First-principles data

Within DFT-PBEsol, hexagonal Al2CuInO4 (P-6m2) (-2.25% uniaxial strain along [11-20]) is found to have a volume of 11 Å3/atom. Within PET-OMat-S (machine-learned potential), cubic Co2SiV (Fm-3m) is found to have a volume of 11 Å3/atom.